{"formula": "aluminum nitride (AlN)", "case": "substitutional As on the N site (AsN), charge +3, spin 1/2, about C1 symmetry, nucleus: Al with 4 N at 1.87 to 1.97 Å, 3.13 Å from the atom with the most spin", "xc": "DD-PBE0 on HSE06 geometries", "quadrupole coupling eQVzz/h of ²⁷Al [MHz]": 8.46, "net spin on the atom (in its Voronoi cell) [electrons]": 0.004}